Q: What does r2SCAN+rVV10 give for the reaction O-Hf(OiPr)3* → O-HfH(OiPr)2* + Me2C=O (β-hydride elimination; following O-H* + Hf(OiPr)4 → O-Hf(OiPr)3* + iPrOH; the grafted Hf is bonded to one O and one OH of the surface) on OH-terminated α-cristobalite SiO2(101) with 4.9 OH nm⁻² as single silanols (1.63 nm² cell)?
A: The vacuum-aligned highest occupied eigenvalue of the slab in the final state without any gas-phase product is -6.60 eV, the energy of the slab's lowest unoccupied state relative to the vacuum level after reaction and removal of any gas-phase product is -1.34 eV and the change in outward dipole moment per cell from the pre-reaction to the post-reaction surface (any gaseous product removed) is -0.04 e Å.